Computed values

| Compound | System | Functional | Shortest nonbonded Cl···Ru distance between adsorbate Cl and surface Ru [angstrom] | Maximum change in W–Cl bond length upon adsorption [angstrom] |
|---|---|---|---|---|
| WCl₅ over a complete fcc-hollow H adlayer on Ru(0001) | not dissociated, surface concentration 0.99E14 cm-2 | r²SCAN+rVV10 | 3.54 | 0.025 |